DFT results

formula, symmetry, theory, a-axis lattice constant [angstrom], cell parameter along the b axis [angstrom], c-axis lattice parameter [angstrom]
monoclinic Ge5Te6, C2/m, DFT (r2SCAN), 7.168, 12.56, 7.146